DFT results

| compound | system | theory | count of tail torsion angles in the gauche state [per cell] | average number of bonds formed with the substrate [per molecule] | average O–Rh bond length (molecule–surface) [angstrom] |
|---|---|---|---|---|---|
| clean rhodium (111) surface | ordered monolayer of the phosphonic acid C11H23O3P (R-PO(OH)2 → RPO3H* + ½ H2, R = undec-10-enyl), 3.22 molecules per nm², 1 per cell | rev-vdW-DF2 | 0 | 2 | 2.12 |